Crystal; Space group; Case; Method; Longest distance from Ni to its first shell of neighbours [Å]; Strain normal to the (010) plane [%]
Fe3Pt4Ni5; Amm2, no. 38; under biaxial strain of +4.5% in the (010) plane; GGA-PBEsol; 2.896; -3.062